Computed values

Formula & Space group & Theory & Remark & Bulk modulus B [GPa] \\
\hline
CGa2Re2Y & P4/mmm & MACE-MPA-0 (machine-learned potential) & - & 184 \\
AuCu5Pt2 & I4/mmm & PET-OMAD-S (machine-learned potential) & - & 174 \\
Br6KSn2Tl & R3 & DFT-r2SCAN & doubtful: it relaxed to a cell whose proportions differ from the given one's by over 8% & 7 \\
Mn2CoIn & P4mm & DFT-PBEsol & doubtful & 137 \\
AlAsB2P2 & Imm2 & N12 & - & 125 \\
NiSi2Zr & P4/nmm & PET-OMat-S (machine-learned potential) & - & 134 \\
Br3Cl3Cs2Li4 & I222 & DFT-PBEsol & - & 20 \\
CaLiS3Y & C2/m & DFT-PBEsol & - & 62 \\